Calculated properties

formula & symmetry & case & functional & remark & result \\
\hline
As₄CdIn₄S & #160 & ruthenium atom occupying an indium lattice site (Ru_In) & a hydrogen-like model (on r2SCAN+rVV10's band mass) & a hydrogen-like estimate & donor level below the CBM (HSE06) 0.00 eV; HSE06 depth of the defect's deepest level from the nearer band edge 0.00 eV \\
L12 Co₃Ti(111) & #221 & - & r2SCAN & on (111), with the saddle 0.59 eV below the gas & r2SCAN activation energy for H₂O dissociation from the gas phase 0.00 eV \\
OZr₃(0001) & #167 & - & r2SCAN & - & γ_surf 1.9 J m⁻² \\
monoclinic NiO₄W & - & start: r²SCAN & DFT (r2SCAN) & - & band gap of the r2SCAN starting point for G0W0 2.23 eV \\
Bi4As2Te3 & P-3m1 & - & rev-vdW-DF2 & - & ρ 8.07 g cm⁻³ \\
AlCdInS₄(101) & #82 & - & r2SCAN+rVV10 & may be polar & γ_surf 0.7 J m⁻² \\
ordered CuBTe₁.₅Se₀.₅ & #5 & - & r2SCAN & - & magnetization M 0.0 μ_B/atom \\
BrHg₂In & #63 & - & r2SCAN+rVV10 & - & calculated VBM–CBM gap 0.0 eV \\
Cu₃PS₂Se₂ & #31 & ruthenium atom occupying a phosphorus lattice site (Ru_P) & the study of a defect in HSE06 (in r2SCAN's lattice) & - & donor level below the CBM (HSE06) 1.72 eV; HSE06 defect acceptor level above the VBM 0.69 eV; HSE06 depth of the defect's deepest level from the nearer band edge 0.69 eV \\
Mg₃N₄W(010) & #31 & - & r2SCAN & - & γ_surf 1.2 J m⁻² \\
orthorhombic Bi₂Nb₂O₉Sr & - & - & r2SCAN & - & acceptor ionisation energy in the hydrogen-like model 18.9 meV; acceptor Bohr radius 4.9 Å; ε_static (point-charge screening) 81.2 \\
Al₂GeNp & #123 & - & r2SCAN & - & formation energy per atom -0.4 eV per atom \\